Computed values

Calculations on ordered AlP0.25As0.75 (P-4m2) with DFT-PBEsol yield a formation enthalpy of -0.5 eV per atom.
With DFT (r2SCAN), we obtain for TiN (titanium(III) nitride) (P-62m) a density of states within about 0.2 eV of the Fermi energy of 0.846 states/eV per atom.